Computed values

vdW-DF-cx gives ZnRh2NiC (P4/mmm) a density of electronic states g(E) within roughly 0.2 eV on either side of the Fermi level of 0.265 states/eV per atom.
hybrid DFT (HSE06) gives PtAg2In (I-4m2) a density of electronic states g(E) within roughly 0.2 eV on either side of the Fermi level of 0.289 states/eV per atom and an average Fermi velocity of 12.33 10⁵ m/s.
DFT (r2SCAN) gives Zr2PtCuAl4 (Amm2) a density of electronic states g(E) within roughly 0.2 eV on either side of the Fermi level of 0.508 states/eV per atom.
DFT (r2SCAN) predicts that TiPdGe (P-62m) has a density of electronic states g(E) within roughly 0.2 eV on either side of the Fermi level of 0.471 states/eV per atom.